Relaxed structures from a DFT study of the reaction O-Fe(acac)2* + H2O → O-Fe(OH)(acac)* + Hacac (co-reactant's ligand exchange; following O-H* + Fe(acac)3 → O-Fe(acac)2* + Hacac; the grafted Fe is bonded to one O of the surface) on α-cristobalite SiO2(101) with 4.9 single silanols per nm²

They can include metastable forms and reference structures, such as a clean host or a free molecule. Learned potentials proposed many of the starting structures, and made any amorphous part.

A slab (C5FeH23O67Si32, net moment 5 μB), relaxed in r2SCAN+rVV10 with the first 40 atoms held:
128
Lattice="12.8567 0 0 -2.0524 12.6918 0 0 0 27.5" pbc="T T F"
H 7.08 2.814 6
H 3.353 5.987 6
H -0.375 9.16 6
H 8.755 12.333 6
H 1.73 0.184 6.474
H 10.859 3.357 6.474
H 7.132 6.53 6.474
H 3.405 9.703 6.474
O 5.86 1.102 7.332
O 2.133 4.275 7.332
O 11.262 7.448 7.332
O 7.535 10.621 7.332
Si 6.589 2.542 7.355
Si 2.862 5.715 7.355
Si -0.866 8.888 7.355
Si 8.264 12.061 7.355
Si 2.254 0.295 7.843
O 9.267 0.518 7.773
Si 11.383 3.467 7.843
O 5.539 3.691 7.773
Si 7.656 6.64 7.843
O 1.812 6.864 7.773
Si 3.929 9.813 7.843
O 10.941 10.037 7.773
O 0 2.816 7.898
O 9.129 5.989 7.898
O 5.402 9.162 7.898
O 1.675 12.335 7.898
Si 5.232 0.017 8.345
O 2.383 1.84 8.29
Si 1.505 3.19 8.345
O 11.512 5.013 8.29
Si 10.634 6.363 8.345
O 7.785 8.186 8.29
Si 6.907 9.536 8.345
O 4.058 11.358 8.29
O 7.806 2.577 8.414
O 4.078 5.75 8.414
O 0.351 8.923 8.414
O 9.481 12.096 8.414
Si 1.647 8.065 8.844
Si 10.778 11.238 8.847
Si 9.107 1.719 8.855
O 10.407 2.675 8.865
Si 5.378 4.894 8.856
O 6.683 5.845 8.863
O 2.953 9.016 8.866
O -0.774 12.191 8.864
O 5.245 0.658 9.828
O 1.544 3.825 9.825
O 10.651 6.992 9.832
O 6.954 10.166 9.83
O 1.417 7.466 10.326
O 10.559 10.656 10.334
O 8.935 1.14 10.359
O 5.182 4.356 10.367
O 0.108 2.134 11.226
O 5.536 8.443 11.201
O 1.774 11.654 11.224
Si 4.592 0.386 11.278
Si 0.892 3.551 11.27
O 9.254 5.299 11.269
Si 10.017 6.729 11.289
Si 6.318 9.859 11.275
O -0.137 4.748 11.616
O 5.277 11.045 11.639
O 3.603 1.591 11.674
O 8.992 7.919 11.658
Si 1.935 7.664 11.84
Si 11.098 10.842 11.848
Si 9.429 1.327 11.892
Si 5.669 4.536 11.903
O 3.408 7.027 12.021
O -0.298 10.183 12.001
O 10.906 0.732 12.137
O 7.142 3.91 12.1
O 2.083 9.219 12.233
O -1.616 12.404 12.235
O 9.503 2.882 12.306
O 5.784 6.09 12.347
Si 4.929 7.46 12.345
Si 1.228 10.598 12.341
O 5.793 0.371 12.372
Si 12.464 1.089 12.366
O 2.041 3.565 12.402
Si 8.682 4.272 12.39
O 11.194 6.742 12.399
O 7.462 9.877 12.415
Si 5.058 12.218 12.717
O 8.39 0.499 12.833
Si 3.368 2.729 12.815
Si -0.349 5.876 12.758
O 0.924 6.877 12.833
Si 8.817 9.064 12.798
O 10.059 10.092 12.829
O 4.638 3.736 12.851
O -0.151 1.764 13.831
O 5.103 8.228 13.766
O 1.415 11.237 13.791
O 8.825 4.942 13.866
H 0.755 1.712 14.17
H 9.721 5.078 14.195
O -0.645 5.167 14.194
H 4.346 8.603 14.249
O 4.721 11.495 14.183
O 3.041 2.098 14.259
H -0.36 4.251 14.29
O 8.715 8.426 14.28
H 5.213 10.678 14.344
H 8.177 7.636 14.382
H 3.739 1.558 14.713
H 2.718 6.905 14.71
Fe 2.643 11.456 15.123
O 4.942 0.582 15.372
O 3.22 9.533 15.404
H 5.804 0.991 15.486
C 2.867 7.209 15.75
C 2.448 8.636 15.925
H 3.928 7.098 15.973
H 2.283 6.541 16.378
C 1.278 8.911 16.627
O 1.479 11.259 16.676
H 0.696 8.07 16.974
C 0.847 10.195 16.978
H -1.154 10.846 17.111
C -0.41 10.384 17.765
H -0.807 9.446 18.145
H -0.227 11.08 18.584

A slab (C5FeH23O67Si32, net moment 5 μB), relaxed in r2SCAN+rVV10 with the first 40 atoms held:
128
Lattice="12.8567 0 0 -2.0524 12.6918 0 0 0 27.5" pbc="T T F"
H 7.08 2.814 6
H 3.353 5.987 6
H -0.375 9.16 6
H 8.755 12.333 6
H 1.73 0.184 6.474
H 10.859 3.357 6.474
H 7.132 6.53 6.474
H 3.405 9.703 6.474
O 5.86 1.102 7.332
O 2.133 4.275 7.332
O 11.262 7.448 7.332
O 7.535 10.621 7.332
Si 6.589 2.542 7.355
Si 2.862 5.715 7.355
Si -0.866 8.888 7.355
Si 8.264 12.061 7.355
Si 2.254 0.294 7.843
O 9.266 0.518 7.774
Si 11.383 3.467 7.843
O 5.539 3.691 7.774
Si 7.656 6.64 7.843
O 1.812 6.864 7.774
Si 3.929 9.813 7.843
O 10.942 10.037 7.774
O 0 2.816 7.898
O 9.129 5.989 7.898
O 5.402 9.162 7.898
O 1.675 12.335 7.898
Si 5.232 0.017 8.345
O 2.383 1.84 8.29
Si 1.505 3.19 8.345
O 11.512 5.013 8.29
Si 10.634 6.363 8.345
O 7.785 8.186 8.29
Si 6.907 9.536 8.345
O 4.058 11.358 8.29
O 7.806 2.577 8.414
O 4.078 5.75 8.414
O 0.351 8.923 8.414
O 9.48 12.096 8.414
Si 1.649 8.066 8.847
Si 10.774 11.238 8.845
Si 9.107 1.718 8.853
O 10.408 2.676 8.863
Si 5.377 4.892 8.852
O 6.681 5.847 8.865
O 2.954 9.017 8.866
O -0.774 12.186 8.867
O 5.272 0.667 9.821
O 1.555 3.812 9.835
O 10.667 6.99 9.833
O 6.922 10.164 9.834
O 8.941 1.13 10.349
O 1.435 7.481 10.337
O 10.516 10.659 10.328
O 5.178 4.328 10.352
O 0.164 2.077 11.22
O 1.88 11.597 11.185
Si 4.654 0.353 11.277
Si 0.929 3.502 11.285
O 9.28 5.286 11.26
Si 10.047 6.709 11.293
O 5.56 8.463 11.293
Si 6.339 9.885 11.31
O 3.603 1.512 11.675
O -0.11 4.681 11.664
O 9.026 7.894 11.677
O 5.31 11.052 11.734
O -0.26 10.147 11.84
Si -1.73 10.803 11.816
Si 9.459 1.318 11.873
Si 5.703 4.479 11.876
Si 1.974 7.644 11.851
O 7.18 3.852 12.033
O 3.449 7.011 12.001
O 10.934 0.693 12.085
Si 12.484 1.039 12.35
O 9.576 2.878 12.267
O 5.811 6.029 12.328
O 2.1 9.193 12.293
Si 1.242 10.57 12.269
O -1.589 12.352 12.255
O 5.833 0.395 12.38
O 2.081 3.499 12.421
Si 8.709 4.238 12.361
O 11.231 6.704 12.397
Si 4.974 7.404 12.371
O 7.539 9.899 12.39
O 8.426 0.538 12.837
Si 3.416 2.664 12.802
O 4.688 3.661 12.83
Si -0.31 5.844 12.769
O 0.963 6.839 12.828
Si 8.856 9.054 12.799
O 10.156 10.016 12.842
Si 5.094 12.241 12.81
O 1.271 11.284 13.698
O -0.166 1.72 13.821
O 8.793 4.884 13.848
O 5.143 7.999 13.878
H 4.862 8.903 14.065
H 0.728 1.656 14.182
H 9.666 5.109 14.187
O -0.578 5.181 14.236
O 3.121 2.034 14.268
H -0.392 4.238 14.312
O 8.707 8.444 14.293
O 4.838 11.566 14.263
H 7.913 7.927 14.462
H 3.786 1.466 14.694
H 4.296 12.095 14.878
H 3.057 7.172 15.001
Fe 1.738 11.271 15.434
H 1.576 6.376 15.612
H 10.469 10.307 15.572
O 4.813 0.093 15.755
C 2.293 7.175 15.78
C 1.636 8.512 15.842
H -0.327 7.694 15.867
C 0.241 8.612 15.934
O 2.429 9.528 15.854
C -0.457 9.788 16.229
H 10.513 8.768 16.431
C 10.923 9.773 16.412
O 0.112 10.937 16.377
H 4.983 0.404 16.648
H 2.816 7.007 16.726
H 10.662 10.318 17.32

A slab (C5FeH23O67Si32, net moment 5 μB), relaxed in r2SCAN+rVV10 with the first 40 atoms held:
128
Lattice="12.8567 0 0 -2.0524 12.6918 0 0 0 27.5" pbc="T T F"
H 7.08 2.814 6
H 3.353 5.987 6
H -0.375 9.16 6
H 8.755 12.333 6
H 1.73 0.184 6.474
H 10.859 3.357 6.474
H 7.132 6.53 6.474
H 3.405 9.703 6.474
O 5.86 1.102 7.332
O 2.133 4.275 7.332
O 11.262 7.448 7.332
O 7.535 10.621 7.332
Si 6.589 2.542 7.355
Si 2.862 5.715 7.355
Si -0.866 8.888 7.355
Si 8.264 12.061 7.355
Si 2.254 0.294 7.843
O 9.266 0.518 7.774
Si 11.383 3.467 7.843
O 5.539 3.691 7.774
Si 7.656 6.64 7.843
O 1.812 6.864 7.774
Si 3.929 9.813 7.843
O 10.942 10.037 7.774
O 0 2.816 7.898
O 9.129 5.989 7.898
O 5.402 9.162 7.898
O 1.675 12.335 7.898
Si 5.232 0.017 8.345
O 2.383 1.84 8.29
Si 1.505 3.19 8.345
O 11.512 5.013 8.29
Si 10.634 6.363 8.345
O 7.785 8.186 8.29
Si 6.907 9.536 8.345
O 4.058 11.358 8.29
O 7.806 2.577 8.414
O 4.078 5.75 8.414
O 0.351 8.923 8.414
O 9.48 12.096 8.414
Si 10.775 11.24 8.842
Si 9.104 1.717 8.851
O 10.407 2.673 8.864
Si 5.378 4.893 8.852
O 6.681 5.847 8.865
Si 1.648 8.065 8.854
O 2.955 9.014 8.865
O -0.773 12.188 8.867
O 5.29 0.673 9.814
O 1.574 3.799 9.841
O 10.657 6.989 9.834
O 6.916 10.159 9.838
O 8.91 1.123 10.339
O 10.519 10.668 10.327
O 5.188 4.326 10.354
O 1.428 7.5 10.352
O 1.931 11.547 11.143
O 0.127 2.08 11.188
Si 4.673 0.315 11.256
Si 0.932 3.481 11.283
O 9.302 5.263 11.265
Si 10.058 6.694 11.302
O 5.589 8.436 11.302
Si 6.348 9.869 11.32
O 3.578 1.446 11.639
O -0.075 4.679 11.663
O 9.03 7.865 11.715
O -0.246 10.169 11.826
Si -1.721 10.81 11.81
O 5.311 11.022 11.765
Si 9.447 1.288 11.858
Si 5.713 4.465 11.879
Si 1.971 7.645 11.871
O 10.921 0.645 12.021
O 7.193 3.852 12.047
O 3.451 7.019 11.983
Si 12.457 1.042 12.318
O 9.581 2.845 12.261
O 2.085 9.189 12.34
Si 1.257 10.579 12.266
O -1.599 12.359 12.274
O 5.838 0.387 12.369
O 2.081 3.417 12.429
Si 8.731 4.215 12.368
O 5.789 6.004 12.362
O 11.254 6.696 12.39
Si 4.971 7.396 12.384
O 7.559 9.893 12.39
O 8.432 0.508 12.839
Si 3.434 2.605 12.753
O 4.698 3.604 12.808
Si -0.299 5.828 12.78
O 0.977 6.82 12.849
Si 8.873 9.049 12.812
O 10.171 10.013 12.83
Si 5.086 12.224 12.831
O 1.281 11.368 13.651
O -0.198 1.771 13.76
O 8.84 4.852 13.856
O 5.135 8.003 13.883
H 4.856 8.91 14.05
O 3.304 1.89 14.239
H 9.725 5.029 14.195
O -0.613 5.13 14.217
H -0.346 4.207 14.302
O 8.74 8.49 14.327
O 4.805 11.595 14.293
H 0.345 1.287 14.409
H 7.976 7.937 14.515
H 9.517 11.99 14.464
H 4.12 1.92 14.774
H 4.14 12.074 14.829
Fe 1.134 12.396 15.122
O -0.804 12.685 15.418
C 9.784 11.974 15.524
O 4.847 0.388 15.69
C -1.61 11.704 15.673
H 11.59 0.261 15.934
H 9.188 11.2 16.001
C -1.193 10.438 16.083
H 1.096 8.283 16.188
H 10.906 9.674 16.181
C 0.115 10.127 16.469
O 1.075 10.973 16.457
H 5.055 0.272 16.622
C 0.458 8.753 16.943
H -0.422 8.133 17.093
H 1.043 8.815 17.861
